Calculated properties

HSE06 gives POI3 (space group C2, no. 5) a calculated direct gap Eg^dir of 2.05 eV.
r²SCAN+U gives CoMn2ReO6 (space group P21/c) a total magnetic moment per atom of 0.00 Bohr magnetons per atom.